DFT results

Formula, Symmetry, Case, Functional, Remark, Result
orthorhombic AgInAu2, #25, -, DFT-PBEsol, -, volume 18.3 Å³ per atom
trigonal TiV2WN4, #156, -, rev-vdW-DF2, -, volume 9.3 Å³ per atom
tetragonal Nb2Pt, #129, -, rev-vdW-DF2, without LO-TO splitting, highest zone-center phonon 243 cm⁻¹
monoclinic Na2In3Br5, #12, -, MACE-MPA-0 (machine-learned potential), -, lowest optical phonon at the zone centre (negative if imaginary) 31.33 cm⁻¹
tetragonal TiSi4C5, #82, -, DFT-PBEsol, doubtful, hole mass (harmonic mean over directions) 1.197 m_e
tetragonal Ni3In, #139, -, DFT-PBEsol, -, volume 12.5 Å³ per atom
CdPt5As, P4/mmm, on the lattice of CdPt5P, DFT (LDA), -, density of states within about 0.2 eV of the Fermi level 0.441 states/eV per atom
tetragonal TiAgAl6, #123, -, rMS-RPBEl, -, theoretical band gap 0.00 eV
rhombohedral In4PAs2Sb, #160, -, DFT-r2SCAN, -, volume 29.4 Å³ per atom
monoclinic MgHg2ZnTeS3, #8, -, DFT-HSE06, -, mean distance from S to its 4 nearest neighbours 2.505 Å; mean distance from Te to its 4 nearest neighbours 2.733 Å
BaMgS2O8, R-3, -, RPA@r²SCAN, -, formation energy -2.30 eV per atom
orthorhombic BaSrZn4, #71, -, PET-OMat-S (machine-learned potential), -, bulk modulus 30 GPa